First-principles data

cubic gallium arsenide, As-on-Ga antisite adjacent to S at the As position, charge +1, C3v symmetry | PBEsol at r2SCAN's lattice | S–Ga separation averaged over 3 neighbours of the defect's sulfur atom (64-site supercell, single-k-point sampling): 2.362 Å